{"formula": "Ca-Si co-doped wurtzite AlN with 16.7% Ca and 16.7% Si on the cation sites", "case": "fully relaxed, single Al32Ca8Si8N48 SQS, single domain", "xc": "HSE06 hybrid DFT", "remark": "not checked against measurements; functionals disagree widely", "e33 [C/m2]": 0.79}
{"formula": "a-SiO2 with an OH site density of 4.1 sites/nm²", "case": "reaction [C4H9O3P]H* + Hf(NEtMe)4 → [C4H9O3P]Hf(NEtMe)3* + HNEtMe (Hf(NEtMe)4 = tetrakis(ethylmethylamido)hafnium) at a full inhibitor layer of butylphosphonic acid (bound by BuPO3H2 + OH* → PC4H10O3* + H2O; 3.4 per nm²), less one molecule per cell,, 10 Pa gas pressure, 1.45 nm² cell", "xc": "transition-state theory on rev-vdW-DF2//r2SCAN+rVV10", "remark": "not checked against measurements; a chelated product may be lower; an upper limit; one patch of a glass that a learned potential made; the slab has a lower form; with estimated vibrations", "log10 of the net rate per site in s⁻¹ at 150 °C, ignoring competing reactions": 4.1, "log10 of the net rate per site in s⁻¹ at 250 °C, ignoring competing reactions": 4.1, "log10 of the net rate per site in s⁻¹ at 350 °C, ignoring competing reactions": 4.0}
{"formula": "gas-phase reaction Ir(MeCp)(cod) + NH3 → Ir(NH2)(cod) + MeCpH", "case": "cod: 1,5-cyclooctadiene", "xc": "r2SCAN-D4//ωB97M-V", "remark": "not checked against measurements; the saddle lies below the separated products; the barrier from the reactants' complex may be much higher", "one-step enthalpic barrier at 298 K, measured from the isolated reactants [kJ mol⁻¹]": 102.7}
{"formula": "gas-phase dissociative electron attachment e⁻ + Hf(NH2)(NMe2)2 → Hf(NH2)(NMe2)⁻ + NMe2", "xc": "PBE0-D3(BJ)//ωB97X-D3(BJ)", "remark": "not checked against measurements", "thermodynamic energy threshold E_thr at 0 K [eV]": 3.64}
{"formula": "Ir thermal ALD on Ir(111) from the precursor [Ir(acac)(CO)2] with consecutive CH3CH2I and H2 pulses", "case": "doses: 10 Pa for 2 s then 100 Pa for 10 s then 100 Pa for 10 s, with 5 s purges, acac: acetylacetonate", "xc": "a mean-field microkinetic model on rev-vdW-DF2 (worse than guessing on published processes)", "remark": "this model missed its lab check; the model has no sink for the precursor's carbon, so any that stays limits growth; no growth of Ir, with solid C favoured; that may be false, as this functional puts deposition too far uphill", "net number of Ir atoms deposited per unit area per cycle at 100 °C [atoms/nm²]": 0.0089}
{"formula": "Si dangling-bond centre with three Si neighbours near the interface of SiO2 and Si0.75Ge0.25(001) strained to Si", "case": "0.8 Å into the Si0.75Ge0.25 from interface 2, total charge 0, reaction: Si• + H2O → Si-OH + H", "xc": "r2SCAN meta-GGA", "remark": "one path at one site in one model; the bonds that change differ from those named; the released atom ends up bonded, not free; not checked against measurements", "energy of the transition state with respect to the neutral dangling bond plus free H2O [eV]": 0.78, "final-state energy relative to the isolated neutral dangling bond and gas-phase H2O [eV]": -0.17}
{"formula": "InGaZnO4 with an amorphous structure", "case": "Zn atom (bonded to 4 O; 3.78 Å from the defect) at interstitial H (charge -1; as H on metal; nearest metals Zn at 1.7 Å, Zn at 1.7 Å, In at 2.6 Å, Ga at 3.3 Å and Zn at 3.3 Å)", "xc": "r2SCAN meta-GGA", "remark": "such values missed their lab check; a learned potential made the glass; usually not the lowest form at this charge", "QCC C_Q for Zn-67 [MHz]": -28.1, "asymmetry parameter η of the electric field gradient tensor": 0.35}
{"formula": "the aqueous cleavage of the Al-N bond of Al(OH)2(H2O)-NHAl(OH)2(H2O) (a cluster model of AlN) by H3PO4", "case": "3 further explicit waters, etchant at 1 mol/L, a path on which the metal first binds the new group", "xc": "ωB97M-V/SMD//B3LYP-D4", "remark": "this method missed its lab check; includes the metal's uptake of water; the metal may hold too few waters; forms with a further bridge, which can be much lower, were left out", "electronic energy of the entrance-channel complex relative to the separated-reactant asymptote [kJ mol⁻¹]": -95.0, "electronic energy of the first transition state (Al-O bond formation) relative to the separated reactants [kJ mol⁻¹]": -88.4, "electronic energy of the intermediate (bond intact, new non-water ligand on the metal) relative to separated reactants [kJ mol⁻¹]": -149.1, "electronic energy of TS2 (Al-N bond cleavage) relative to the separated reactants [kJ mol⁻¹]": -74.4, "electronic energy of the product complex relative to the isolated reactants [kJ mol⁻¹]": -169.5}
{"formula": "GaAs", "sg": "F-43m", "case": "recoiling As atom, bonded to 4 Ga, 144-atom cell at 0 K, kicked along [1 0.08 0.09], 55° from pointing at a bonded neighbour, on a line that passes 1.5 Å from the Ga atom 4.5 Å ahead", "xc": "r2SCAN molecular dynamics", "remark": "not checked against measurements", "displacement threshold T_d for residual damage of any type [eV]": 13.7, "E_d (Frenkel defect, not necessarily of the primary knock-on atom) [eV]": 13.7}
{"formula": "bare molybdenum(110)", "case": "reaction Mo(CO)6 → Mo(CO)5* + CO* at a full inhibitor layer of methanesulfonic acid (bound by MeSO3H → CH3SO3* + ½ H2; 5.9 per nm²), 10 Pa gas pressure, 1.54 nm² cell", "xc": "transition-state theory on optB88-vdW//r2SCAN+rVV10", "remark": "not checked against measurements; from a constrained structure, not a true saddle; the final products' energy is unknown; the inhibitors move aside, over an unknown barrier; with estimated vibrations", "log10 of the net rate per site in s⁻¹ at 150 °C, ignoring competing reactions": -71.9, "log10 of the net rate per site in s⁻¹ at 250 °C, ignoring competing reactions": -58.9, "log10 of the net rate per site in s⁻¹ at 350 °C, ignoring competing reactions": -50.0}
{"formula": "clean (110) surface of tungsten", "case": "C atom (bonded to 3 H and N; one of 2 alike) of intact adsorbed SiMe3(NMe2), areal coverage of 0.88 per square nanometer", "xc": "RPBE ΔSCF on r2SCAN+rVV10 geometries", "remark": "not checked against measurements", "C 1s core-level shift vs. C bound to 3 H and N in gas-phase DMATMS after adding the work function of the adsorbate-free surface [eV]": -0.71}
{"formula": "Al8Mo3", "sg": "C2/m", "case": "interstitial Cl, cell with β = 101°", "xc": "DFT (PBEsol)", "remark": "not checked against measurements; may not be converged with the cell's size", "formation energy relative to the most stable Cl site in the extreme Al-rich limit, where a native defect has zero formation energy [eV]": 3.28, "formation energy relative to the most stable Cl site in the extreme Mo-rich limit, where a native defect has zero formation energy [eV]": 1.89, "formation energy relative to the most stable Cl site, at the midpoint of the chemical potential range [eV]": 2.06}